PBE0 predicts that La1 O6 Os1 Sb1 (P312) has a theoretical E$_{gap}$ of 1.09 eV. r2SCAN+D3(BJ) predicts that In5Ga3Se8 (P3m1) has a theoretical E$_{gap}$ of 0.88 eV. rVV10 predicts that UGeS (P4/nmm) has a theoretical E$_{gap}$ of 0.00 eV. PBEsol gives AgMnI4 (C2) (remark: not the ground state) a theoretical E$_{gap}$ of 0.00 eV.